Calculated properties

When the recoil ejection of O from the surface of initially clean Ru(0001) with 7.9 O atoms added per nm² (kick along the outward normal to the O atom, which has 3 O-Ru bonds to the surface and is outermost, 0.76 nm² cell at 0 K, one trajectory after a recoil of 5.819 eV) is calculated with r²SCAN molecular dynamics, the potential energy gained by the system at time 6.74 fs is 1.59 eV, the potential energy gained by the system at time 15.64 fs is 3.87 eV, the potential energy gained by the system at time 29.13 fs is 4.73 eV, the potential energy gained by the system at time 43.7 fs is 5.03 eV and the potential energy gained by the system at time 67.7 fs is 5.36 eV. We ran r²SCAN molecular dynamics on the recoil ejection of SiO3 from the surface of Si₃N₄(101̄0) (β), bare then modified, 2 N ⟶ 3 O at 6.0 nm⁻² (kick along the outward normal to the group SiO3 as a whole with ligands that it shared with its neighbours, which has 1 Si-O and 3 O-Si bonds to the surface and whose Si lies 2.42 Å below the highest atom, 1.32 nm² cell at 0 K, one trajectory after a recoil of 29.67 eV) and found that its potential energy gained by the system at time 6.35 fs is 4.00 eV, its potential energy gained by the system at time 13.17 fs is 8.84 eV, its potential energy gained by the system at time 20.13 fs is 11.92 eV, its potential energy gained by the system at time 29.11 fs is 14.39 eV, its potential energy gained by the system at time 39.53 fs is 17.77 eV and its potential energy gained by the system at time 53.08 fs is 21.57 eV. We ran r²SCAN molecular dynamics on the recoil ejection of F from the surface of initially clean Mo(110) with 3.6 F atoms added per nm² (kick along the outward normal to the F atom, which has 3 F-Mo bonds to the surface and is outermost, 0.84 nm² cell at 0 K, one trajectory after a recoil of 5.69 eV) (remark: the fragment may still share charge with the slab where its flight was stopped) and found that its potential energy gained by the system at time 7.26 fs is 0.82 eV, its potential energy gained by the system at time 15.44 fs is 2.13 eV, its potential energy gained by the system at time 23.42 fs is 3.05 eV, its potential energy gained by the system at time 34.85 fs is 3.87 eV, its potential energy gained by the system at time 48.52 fs is 4.31 eV and its potential energy gained by the system at time 61.16 fs is 4.49 eV. We ran r²SCAN molecular dynamics on one impact of a neutral 25 eV Ar atom on α-quartz SiO₂(0001) with 9.7 geminal silanols per nm² after substituting F for 9.7 OH per nm² (incident along the normal, aimed at a point 0.1 Å from the highest Si atom, on a line that passes 0.91 Å from F 1.3 Å above the top and 0.10 Å from Si at the top, slab at 0 K, depths below the host's highest atom, negative above it) (remark: the total energy wasn't well conserved; one trajectory, not a mean) and found that its potential energy gained by the system at time 1.2 fs is -0.01 eV, its potential energy gained by the system at time 7.1 fs is 0.12 eV, its potential energy gained by the system at time 13 fs is 1.45 eV, its potential energy gained by the system at time 20.4 fs is 6.76 eV, its potential energy gained by the system at time 29.8 fs is 5.55 eV and its potential energy gained by the system at time 44.2 fs is 11.01 eV. We ran r²SCAN molecular dynamics on one impact of a neutral 50 eV Ar atom on clean Si(100) surface with the p(2×2) buckled-dimer reconstruction (incident along the normal, on a line that passes 1.31 Å from Si 0.7 Å below the top and 0.90 Å from Si 1.4 Å below the top, slab at 0 K, depths below the host's highest atom, negative above it) (remark: one trajectory, not a mean) and found that its potential energy gained by the system at time 0.8 fs is -0.02 eV, its potential energy gained by the system at time 5 fs is 0.10 eV, its potential energy gained by the system at time 9.2 fs is 0.77 eV, its potential energy gained by the system at time 13.5 fs is 3.31 eV, its potential energy gained by the system at time 17.9 fs is 10.94 eV and its potential energy gained by the system at time 23.2 fs is 19.38 eV. When the recoil ejection of O from the surface of fluorinated bixbyite In2O3(111), with 10.1 F per nm² (kick along the outward normal to the O atom, which has 3 O-In bonds to the surface and lies 1.27 Å below the highest atom, 1.78 nm² cell at 0 K, one trajectory after a recoil of 7.199 eV) is calculated with r²SCAN molecular dynamics, the potential energy gained by the system at time 5.89 fs is 0.93 eV, the potential energy gained by the system at time 12.62 fs is 3.17 eV, the potential energy gained by the system at time 19.97 fs is 4.95 eV, the potential energy gained by the system at time 32.21 fs is 5.80 eV, the potential energy gained by the system at time 47.99 fs is 6.33 eV and the potential energy gained by the system at time 68.99 fs is 6.50 eV. When one impact of a neutral 25 eV Ar atom on F/W(110) with 14.2 F per nm² added to the bare surface (incident along the normal, aimed at a point 0.1 Å from the highest atom, which is F, on a line that passes 0.08 Å from F 1.6 Å above the top and 1.37 Å from W at the top, slab at 0 K, depths below the host's highest atom, negative above it) is calculated with r²SCAN molecular dynamics (remark: one trajectory, not a mean), the potential energy gained by the system at time 79.3 fs is 12.87 eV, the potential energy gained by the system at time 106.2 fs is 13.93 eV, the potential energy gained by the system at time 132.3 fs is 15.35 eV, the potential energy gained by the system at time 158.2 fs is 13.12 eV, the potential energy gained by the system at time 200.7 fs is 11.00 eV and the potential energy gained by the system at time 370.7 fs is 8.32 eV. We ran r²SCAN molecular dynamics on the recoil ejection of Hf from the surface of initially bare amorphous HfO2, then modified (O replaced by 2 Br: 2.5 per nm²) (kick along the outward normal to the Hf atom, which has 3 Hf-O and 4 Hf-Br bonds to the surface and lies 1.62 Å below the highest atom, 1.19 nm² cell at 0 K, one trajectory after a recoil of 12.24 eV) (remark: may be off, as the trajectory didn't conserve energy well; a learned potential made the glass) and found that its potential energy gained by the system at time 335.92 fs is 8.86 eV, its potential energy gained by the system at time 434.92 fs is 9.66 eV, its potential energy gained by the system at time 710.91 fs is 8.07 eV and its potential energy gained by the system at time 848.9 fs is 8.82 eV. When the recoil ejection of Al(NH3) from the surface of AlN(0001), with NH2 on three in four of the top Al atoms and NH3 on the rest (kick along the outward normal to the group Al(NH3) as a whole, which has 3 Al-N bonds to the surface and whose Al lies 2.54 Å below the highest atom, 1.00 nm² cell at 0 K, one trajectory after a recoil of 23.66 eV) is calculated with r²SCAN molecular dynamics, the potential energy gained by the system at time 5.31 fs is 1.59 eV, the potential energy gained by the system at time 10.67 fs is 4.58 eV, the potential energy gained by the system at time 15.98 fs is 7.23 eV, the potential energy gained by the system at time 22.75 fs is 9.93 eV, the potential energy gained by the system at time 30.12 fs is 11.52 eV and the potential energy gained by the system at time 37.37 fs is 11.74 eV.